Simulation summary

Formula  Case  Functional  Remark  E(σ_max) for electron-impact ionization [eV]
gaseous In(OMe)3  name: trimethoxoindium  binary-encounter-Bethe (BEB) theory on G0W0 levels//ωB97X-D3(BJ)  not checked against measurements  84